Simulation summary

Formula	Symmetry	Case	Method	Remark	Width-normalised Sharvin conductance G_Sh/W [G₀/nm]	G_ballistic/A [×10¹⁵ S/m²]	Ballistic conductance per unit area relative to bulk	σ/σ_bulk in the constant relaxation time approximation with τ = τ_bulk
TaP	I41md	free-standing 3.04 nm thick (112) film, 28 atomic layers, unlike faces with the top one Ta-terminated, 300 K, current along [1-10]	PBEsol + non-self-consistent spin-orbit coupling on rescaled r2SCAN geometries	not checked against measurements; functionals differ widely on its moments	4.19	0.107	2.81	1.24